Relaxed structures from a DFT study of SiH2CH3 adsorbed on Ni/Si-terminated NiSi(111) precovered with 0.6 iPr-dad per nm²

They can include metastable forms and reference structures, such as a clean host or a free molecule. Learned potentials proposed many of the starting structures, and made any amorphous part.

A slab (C9H21N2Ni56Si65), relaxed in rev-vdW-DF2 with the first 68 atoms held:
153
Lattice="12.7812 0 0 -2.3901 12.0786 0 0 0 25" pbc="T T F"
Si 12.391 1.375 6
Si 5.402 4.395 6
Si 11.195 7.415 6
Si 4.207 10.434 6
Ni 7.761 0.351 6.214
Ni 0.773 3.371 6.214
Ni 6.566 6.391 6.214
Ni -0.422 9.41 6.214
Si 2.795 2.331 6.349
Si 8.588 5.351 6.349
Si 1.6 8.37 6.349
Si 7.393 11.39 6.349
Si 8.068 2.721 6.425
Si 1.08 5.741 6.425
Si 6.873 8.76 6.425
Si -0.115 11.78 6.425
Ni 10.09 1.681 6.56
Ni 3.102 4.701 6.56
Ni 8.895 7.721 6.56
Ni 1.907 10.74 6.56
Si 5.46 0.657 6.774
Si 11.253 3.677 6.774
Si 4.265 6.697 6.774
Si 10.058 9.716 6.774
Ni 4.741 2.824 7.511
Ni 10.534 5.844 7.511
Ni 3.546 8.863 7.511
Ni 9.339 11.883 7.511
Ni 1.213 1.257 7.78
Ni 7.007 4.277 7.78
Ni 0.018 7.296 7.78
Ni 5.811 10.316 7.78
Si 7.483 0.404 8.517
Si 0.494 3.424 8.517
Si 6.288 6.443 8.517
Si -0.701 9.463 8.517
Ni 8.646 2.4 8.731
Ni 1.658 5.42 8.731
Ni 7.451 8.439 8.731
Ni 0.463 11.459 8.731
Si 10.668 1.36 8.866
Si 3.16 1.75 8.942
Si 3.68 4.379 8.866
Si 8.953 4.77 8.942
Si 9.473 7.399 8.866
Si 1.965 7.789 8.942
Si 2.485 10.419 8.866
Si 7.758 10.809 8.942
Ni 5.182 0.71 9.077
Ni 10.975 3.73 9.077
Ni 3.987 6.749 9.077
Ni 9.78 9.769 9.077
Si 6.345 2.706 9.291
Si -0.643 5.725 9.291
Si 5.15 8.745 9.291
Si -1.838 11.765 9.291
Ni -0.167 1.853 10.028
Ni 5.627 4.873 10.028
Ni -1.362 7.892 10.028
Ni 4.432 10.912 10.028
Ni 9.087 0.286 10.296
Ni 2.099 3.305 10.296
Ni 7.892 6.325 10.296
Ni 0.903 9.345 10.296
Si 8.368 2.453 11.033
Si 1.38 5.472 11.033
Si 7.173 8.492 11.033
Si 0.185 11.512 11.033
Ni 9.534 4.438 11.211
Ni 2.517 7.474 11.249
Ni 8.332 10.481 11.225
Ni 3.733 1.45 11.254
Si 5.766 0.39 11.4
Si 11.534 3.384 11.409
Si 4.546 6.419 11.411
Si 10.349 9.425 11.399
Si 11.023 0.765 11.455
Si 4.038 3.819 11.46
Si 9.836 6.788 11.466
Si 2.844 9.851 11.459
Ni 6.058 2.76 11.583
Ni -0.923 5.738 11.56
Ni 4.857 8.787 11.58
Ni -2.115 11.789 11.59
Si 1.45 1.707 11.735
Si 7.256 4.745 11.787
Si 0.229 7.779 11.845
Si 6.042 10.786 11.793
Ni 7.7 0.891 12.534
Ni 6.499 6.921 12.534
Ni -0.5 9.956 12.593
Ni 0.628 3.933 12.675
Ni 9.944 2.295 12.849
Ni 8.731 8.323 12.825
Ni 1.792 11.456 12.814
Ni 2.943 5.377 12.853
Si 9.24 4.367 13.606
Si 2.224 7.477 13.615
Si 8.001 10.382 13.62
Ni 11.499 0.403 13.675
Si 3.437 1.385 13.666
Ni 4.508 3.478 13.678
Ni 10.361 6.469 13.699
Ni 3.348 9.547 13.687
Ni 1.091 1.509 13.894
Si 6.462 2.353 13.947
Si 5.269 8.383 13.943
Si 10.632 8.864 13.943
Si 11.904 2.675 13.992
Ni 6.848 4.625 13.966
Si -0.345 5.555 13.996
Si 4.918 5.867 13.983
Ni 5.662 10.659 13.99
Si -1.775 11.351 14.011
Si 3.747 11.917 14.031
Ni -0.113 7.802 14.13
Si 9.29 0.494 14.237
Si 2.284 3.53 14.193
Si 8.117 6.513 14.243
Si 1.164 9.816 14.228
N 11.94 3.344 15.611
C -0.284 4.66 15.846
H -0.187 7.684 15.829
H 4.166 3.854 16.049
N 2.11 4.085 15.964
H 10.902 1.713 16.307
Si 0.419 9.097 16.282
H 9.319 3.636 16.387
C 1.055 4.727 16.416
H -0.965 5.296 16.436
C 11.25 2.676 16.731
C 3.36 4.033 16.785
H 3.672 6.182 16.817
H -0.751 9.774 16.922
H 2.606 8.187 17.042
H 3.078 1.903 17.136
C 10.014 3.439 17.217
H 1.211 5.402 17.268
H 0.286 1.766 17.498
C 3.683 5.329 17.512
C 1.75 8.662 17.541
C 3.291 2.818 17.709
H 10.279 4.401 17.683
C 12.215 2.353 17.87
H 4.698 5.251 17.927
H 9.482 2.841 17.972
H 2.114 9.586 18.015
H 4.256 2.689 18.22
H -0.182 3.274 18.339
H 1.372 7.996 18.331
H 3 5.536 18.351
H 2.504 2.944 18.469
H 11.702 1.772 18.651

A slab (C9H21N2Ni56Si65), relaxed in rev-vdW-DF2 with the first 68 atoms held:
153
Lattice="12.7812 0 0 -2.3901 12.0786 0 0 0 25" pbc="T T F"
Si 12.391 1.375 6
Si 5.402 4.395 6
Si 11.195 7.415 6
Si 4.207 10.434 6
Ni 7.761 0.351 6.214
Ni 0.773 3.371 6.214
Ni 6.566 6.391 6.214
Ni -0.422 9.41 6.214
Si 2.795 2.331 6.349
Si 8.588 5.351 6.349
Si 1.6 8.37 6.349
Si 7.393 11.39 6.349
Si 8.068 2.721 6.425
Si 1.08 5.741 6.425
Si 6.873 8.76 6.425
Si -0.115 11.78 6.425
Ni 10.09 1.681 6.56
Ni 3.102 4.701 6.56
Ni 8.895 7.721 6.56
Ni 1.907 10.74 6.56
Si 5.46 0.657 6.774
Si 11.253 3.677 6.774
Si 4.265 6.697 6.774
Si 10.058 9.716 6.774
Ni 4.741 2.824 7.511
Ni 10.534 5.844 7.511
Ni 3.546 8.863 7.511
Ni 9.339 11.883 7.511
Ni 1.213 1.257 7.78
Ni 7.007 4.277 7.78
Ni 0.018 7.296 7.78
Ni 5.811 10.316 7.78
Si 7.483 0.404 8.517
Si 0.494 3.424 8.517
Si 6.288 6.443 8.517
Si -0.701 9.463 8.517
Ni 8.646 2.4 8.731
Ni 1.658 5.42 8.731
Ni 7.451 8.439 8.731
Ni 0.463 11.459 8.731
Si 10.668 1.36 8.866
Si 3.16 1.75 8.942
Si 3.68 4.379 8.866
Si 8.953 4.77 8.942
Si 9.473 7.399 8.866
Si 1.965 7.789 8.942
Si 2.485 10.419 8.866
Si 7.758 10.809 8.942
Ni 5.182 0.71 9.077
Ni 10.975 3.73 9.077
Ni 3.987 6.749 9.077
Ni 9.78 9.769 9.077
Si 6.345 2.706 9.291
Si -0.643 5.725 9.291
Si 5.15 8.745 9.291
Si -1.838 11.765 9.291
Ni -0.167 1.853 10.028
Ni 5.627 4.873 10.028
Ni -1.362 7.892 10.028
Ni 4.432 10.912 10.028
Ni 9.087 0.286 10.296
Ni 2.099 3.305 10.296
Ni 7.892 6.325 10.296
Ni 0.903 9.345 10.296
Si 8.368 2.453 11.033
Si 1.38 5.472 11.033
Si 7.173 8.492 11.033
Si 0.185 11.512 11.033
Ni 3.729 1.421 11.23
Ni 9.523 4.439 11.231
Ni 8.333 10.495 11.246
Ni 2.535 7.49 11.259
Si 5.753 0.373 11.417
Si 11.539 3.378 11.412
Si 4.543 6.405 11.411
Si 9.821 6.813 11.449
Si 10.336 9.438 11.415
Si 2.848 9.853 11.45
Si 11.036 0.759 11.47
Si 4.032 3.788 11.496
Ni 6.059 2.739 11.576
Ni -0.93 5.75 11.579
Ni 4.865 8.791 11.584
Ni -2.111 11.793 11.582
Si 0.255 7.743 11.735
Si 1.444 1.739 11.777
Si 7.23 4.742 11.795
Si 6.053 10.779 11.765
Ni 0.695 3.911 12.539
Ni 6.484 6.919 12.527
Ni 7.695 0.886 12.578
Ni -0.565 9.965 12.68
Ni 9.944 2.303 12.823
Ni 1.743 11.389 12.841
Ni 2.957 5.358 12.857
Ni 8.739 8.342 12.856
Si 3.396 1.377 13.626
Si 9.178 4.334 13.621
Si 8.009 10.439 13.638
Ni 11.557 0.435 13.7
Ni 4.523 3.473 13.725
Ni 10.29 6.429 13.66
Si 2.246 7.4 13.673
Ni 3.304 9.49 13.668
Si 6.474 2.357 13.949
Ni -0.101 7.507 13.895
Si 5.253 8.373 13.947
Ni 5.638 10.642 13.928
Ni 1.069 1.715 13.967
Si 11.866 2.803 14.012
Ni 6.84 4.628 13.993
Si -0.613 5.264 13.983
Si 4.913 5.858 14.021
Si 10.719 8.688 13.979
Si -1.55 11.578 14.027
Si 3.707 11.877 13.952
Si 8.083 6.534 14.225
Si 1.086 9.549 14.208
Si 9.302 0.546 14.277
Si 2.31 3.588 14.256
N 10.771 9.319 15.61
C -1.508 10.651 15.855
N 0.903 10.158 15.972
H 2.976 10.16 16.029
H 9.843 7.62 16.298
H 8.157 9.454 16.418
C -0.169 10.776 16.411
H -2.211 11.262 16.446
Si 8.968 1.003 16.569
H 9.059 3.496 16.597
C 10.137 8.597 16.73
C 2.164 10.212 16.776
H 4.59 0.309 16.942
H 7.509 0.905 16.906
H 10.683 2.805 16.861
H 2.137 8.047 17.022
C 9.615 2.692 17.104
C 8.869 9.283 17.239
H -0.034 11.49 17.232
H 7.274 12.01 17.357
H -0.764 7.786 17.463
C 2.245 8.953 17.638
C 2.343 11.496 17.573
H 9.086 10.252 17.715
C -1.645 8.318 17.852
H 8.376 8.648 17.992
H 3.373 11.523 17.955
H 3.223 8.913 18.138
H 9.491 2.817 18.191
H -1.308 9.254 18.329
H 1.456 8.95 18.405
H 1.669 11.557 18.442
H 10.668 7.7 18.632

A slab (C9H21N2Ni56Si65), relaxed in rev-vdW-DF2 with the first 68 atoms held:
153
Lattice="12.7812 0 0 -2.3901 12.0786 0 0 0 25" pbc="T T F"
Si 12.391 1.375 6
Si 5.402 4.395 6
Si 11.195 7.415 6
Si 4.207 10.434 6
Ni 7.761 0.351 6.214
Ni 0.773 3.371 6.214
Ni 6.566 6.391 6.214
Ni -0.422 9.41 6.214
Si 2.795 2.331 6.349
Si 8.588 5.351 6.349
Si 1.6 8.37 6.349
Si 7.393 11.39 6.349
Si 8.068 2.721 6.425
Si 1.08 5.741 6.425
Si 6.873 8.76 6.425
Si -0.115 11.78 6.425
Ni 10.09 1.681 6.56
Ni 3.102 4.701 6.56
Ni 8.895 7.721 6.56
Ni 1.907 10.74 6.56
Si 5.46 0.657 6.774
Si 11.253 3.677 6.774
Si 4.265 6.697 6.774
Si 10.058 9.716 6.774
Ni 4.741 2.824 7.511
Ni 10.534 5.844 7.511
Ni 3.546 8.863 7.511
Ni 9.339 11.883 7.511
Ni 1.213 1.257 7.78
Ni 7.007 4.277 7.78
Ni 0.018 7.296 7.78
Ni 5.811 10.316 7.78
Si 7.483 0.404 8.517
Si 0.494 3.424 8.517
Si 6.288 6.443 8.517
Si -0.701 9.463 8.517
Ni 8.646 2.4 8.731
Ni 1.658 5.42 8.731
Ni 7.451 8.439 8.731
Ni 0.463 11.459 8.731
Si 10.668 1.36 8.866
Si 3.16 1.75 8.942
Si 3.68 4.379 8.866
Si 8.953 4.77 8.942
Si 9.473 7.399 8.866
Si 1.965 7.789 8.942
Si 2.485 10.419 8.866
Si 7.758 10.809 8.942
Ni 5.182 0.71 9.077
Ni 10.975 3.73 9.077
Ni 3.987 6.749 9.077
Ni 9.78 9.769 9.077
Si 6.345 2.706 9.291
Si -0.643 5.725 9.291
Si 5.15 8.745 9.291
Si -1.838 11.765 9.291
Ni -0.167 1.853 10.028
Ni 5.627 4.873 10.028
Ni -1.362 7.892 10.028
Ni 4.432 10.912 10.028
Ni 9.087 0.286 10.296
Ni 2.099 3.305 10.296
Ni 7.892 6.325 10.296
Ni 0.903 9.345 10.296
Si 8.368 2.453 11.033
Si 1.38 5.472 11.033
Si 7.173 8.492 11.033
Si 0.185 11.512 11.033
Ni 3.729 1.421 11.23
Ni 9.523 4.439 11.231
Ni 8.333 10.495 11.246
Ni 2.536 7.49 11.259
Si 5.753 0.373 11.417
Si 11.539 3.378 11.412
Si 4.543 6.405 11.411
Si 9.821 6.813 11.449
Si 10.336 9.438 11.415
Si 2.848 9.853 11.45
Si 11.036 0.758 11.47
Si 4.032 3.788 11.496
Ni 6.059 2.738 11.576
Ni -0.93 5.75 11.579
Ni 4.865 8.791 11.584
Ni -2.111 11.793 11.582
Si 0.256 7.743 11.734
Si 1.444 1.739 11.777
Si 7.23 4.742 11.796
Si 6.052 10.779 11.765
Ni 0.695 3.911 12.539
Ni 6.484 6.918 12.527
Ni 7.695 0.886 12.578
Ni -0.565 9.964 12.679
Ni 9.944 2.303 12.823
Ni 1.743 11.389 12.841
Ni 2.957 5.357 12.857
Ni 8.739 8.342 12.856
Si 3.396 1.376 13.627
Si 9.178 4.334 13.622
Si 8.009 10.438 13.638
Ni 11.557 0.434 13.7
Ni 4.523 3.473 13.725
Ni 10.289 6.429 13.66
Si 2.246 7.399 13.673
Ni 3.304 9.49 13.667
Si 6.474 2.357 13.948
Ni -0.101 7.506 13.895
Si 5.253 8.373 13.947
Ni 5.638 10.642 13.928
Ni 1.069 1.715 13.967
Si 11.866 2.803 14.011
Ni 6.84 4.628 13.993
Si -0.614 5.264 13.984
Si 4.913 5.858 14.021
Si 10.72 8.688 13.979
Si -1.55 11.577 14.027
Si 3.707 11.877 13.952
Si 8.083 6.534 14.225
Si 1.085 9.549 14.207
Si 9.302 0.545 14.277
Si 2.309 3.588 14.256
N 10.77 9.319 15.609
C -1.507 10.651 15.855
N 0.903 10.156 15.971
H 2.977 10.152 16.029
H 9.84 7.621 16.296
H 8.158 9.457 16.421
C -0.169 10.774 16.411
H -2.21 11.261 16.446
Si 8.964 1.003 16.568
H 9.132 3.493 16.598
C 10.137 8.596 16.73
C 2.164 10.209 16.776
H 4.594 0.306 16.933
H 7.5 0.947 16.891
H 10.729 2.752 16.883
H 2.129 8.045 17.029
C 9.655 2.672 17.111
C 8.871 9.284 17.242
H -0.033 11.486 17.233
H 7.232 11.989 17.359
H -0.765 7.779 17.456
C 2.24 8.953 17.642
C 2.346 11.496 17.568
H 9.091 10.252 17.718
C -1.643 8.312 17.849
H 3.377 11.522 17.948
H 8.378 8.649 17.994
H 3.219 8.911 18.142
H 9.521 2.802 18.197
H -1.304 9.247 18.327
H 1.451 8.955 18.409
H 1.674 11.562 18.438
H 10.669 7.693 18.629

A slab (C9H21N2Ni56Si65), relaxed in rev-vdW-DF2 with the first 68 atoms held:
153
Lattice="12.7812 0 0 -2.3901 12.0786 0 0 0 25" pbc="T T F"
Si 12.391 1.375 6
Si 5.402 4.395 6
Si 11.195 7.415 6
Si 4.207 10.434 6
Ni 7.761 0.351 6.214
Ni 0.773 3.371 6.214
Ni 6.566 6.391 6.214
Ni -0.422 9.41 6.214
Si 2.795 2.331 6.349
Si 8.588 5.351 6.349
Si 1.6 8.37 6.349
Si 7.393 11.39 6.349
Si 8.068 2.721 6.425
Si 1.08 5.741 6.425
Si 6.873 8.76 6.425
Si -0.115 11.78 6.425
Ni 10.09 1.681 6.56
Ni 3.102 4.701 6.56
Ni 8.895 7.721 6.56
Ni 1.907 10.74 6.56
Si 5.46 0.657 6.774
Si 11.253 3.677 6.774
Si 4.265 6.697 6.774
Si 10.058 9.716 6.774
Ni 4.741 2.824 7.511
Ni 10.534 5.844 7.511
Ni 3.546 8.863 7.511
Ni 9.339 11.883 7.511
Ni 1.213 1.257 7.78
Ni 7.007 4.277 7.78
Ni 0.018 7.296 7.78
Ni 5.811 10.316 7.78
Si 7.483 0.404 8.517
Si 0.494 3.424 8.517
Si 6.288 6.443 8.517
Si -0.701 9.463 8.517
Ni 8.646 2.4 8.731
Ni 1.658 5.42 8.731
Ni 7.451 8.439 8.731
Ni 0.463 11.459 8.731
Si 10.668 1.36 8.866
Si 3.16 1.75 8.942
Si 3.68 4.379 8.866
Si 8.953 4.77 8.942
Si 9.473 7.399 8.866
Si 1.965 7.789 8.942
Si 2.485 10.419 8.866
Si 7.758 10.809 8.942
Ni 5.182 0.71 9.077
Ni 10.975 3.73 9.077
Ni 3.987 6.749 9.077
Ni 9.78 9.769 9.077
Si 6.345 2.706 9.291
Si -0.643 5.725 9.291
Si 5.15 8.745 9.291
Si -1.838 11.765 9.291
Ni -0.167 1.853 10.028
Ni 5.627 4.873 10.028
Ni -1.362 7.892 10.028
Ni 4.432 10.912 10.028
Ni 9.087 0.286 10.296
Ni 2.099 3.305 10.296
Ni 7.892 6.325 10.296
Ni 0.903 9.345 10.296
Si 8.368 2.453 11.033
Si 1.38 5.472 11.033
Si 7.173 8.492 11.033
Si 0.185 11.512 11.033
Ni 9.526 4.441 11.237
Ni 8.337 10.48 11.216
Ni 3.723 1.437 11.263
Ni 2.537 7.489 11.254
Si 5.741 0.373 11.414
Si 11.536 3.367 11.432
Si 4.553 6.416 11.407
Si 9.829 6.805 11.446
Si 10.338 9.431 11.409
Si 11.028 0.75 11.487
Si 4.037 3.803 11.466
Si 2.845 9.854 11.458
Ni 6.052 2.743 11.577
Ni -0.923 5.744 11.581
Ni 4.863 8.793 11.58
Ni -2.112 11.79 11.578
Si 0.257 7.74 11.733
Si 1.437 1.73 11.757
Si 7.233 4.744 11.793
Si 6.057 10.783 11.789
Ni 7.689 0.885 12.54
Ni 6.486 6.925 12.541
Ni 0.691 3.91 12.567
Ni -0.562 9.956 12.673
Ni 2.962 5.366 12.816
Ni 8.745 8.324 12.845
Ni 9.935 2.289 12.851
Ni 1.742 11.404 12.856
Si 9.177 4.328 13.633
Si 8.04 10.398 13.611
Ni 11.561 0.414 13.718
Si 3.354 1.406 13.655
Ni 4.504 3.478 13.69
Ni 10.295 6.425 13.661
Si 2.26 7.398 13.667
Ni 3.314 9.504 13.675
Ni 1.044 1.705 13.932
Si 6.431 2.339 13.938
Ni -0.097 7.518 13.894
Si 5.271 8.392 13.946
Si 11.859 2.809 14.034
Ni 6.833 4.614 13.986
Si -0.593 5.279 13.986
Si 4.898 5.847 14.013
Si 10.716 8.69 13.978
Ni 5.65 10.665 13.971
Si -1.527 11.57 14.021
Si 3.714 11.893 13.97
Si 9.317 0.472 14.238
Si 8.087 6.521 14.232
Si 1.093 9.545 14.196
Si 2.281 3.667 14.277
N 10.763 9.336 15.605
C -1.481 10.658 15.851
H 2.986 9.968 16.038
N 0.921 10.119 15.968
H 9.767 7.676 16.294
H 8.145 9.566 16.4
C -0.142 10.742 16.421
H -2.17 11.28 16.446
Si 2.043 4.153 16.569
C 10.096 8.642 16.724
H 4.754 0.213 16.803
C 2.179 10.122 16.778
H 2.784 5.428 16.863
H 0.608 4.362 16.954
H 1.991 7.983 17.15
C 8.848 9.375 17.224
H 3.82 2.581 17.337
H 0.004 11.421 17.271
H 2.208 1.822 17.413
H -0.841 7.764 17.469
C 2.451 11.438 17.494
C 2.767 2.751 17.605
C 2.165 8.913 17.712
H 9.097 10.338 17.698
C 11.078 8.329 17.852
H 3.483 11.419 17.874
H 8.332 8.759 17.977
H 3.136 8.829 18.22
H -1.336 9.253 18.33
H 1.787 11.605 18.355
H 1.377 9.013 18.474
H 10.583 7.729 18.631
H 2.711 2.978 18.68
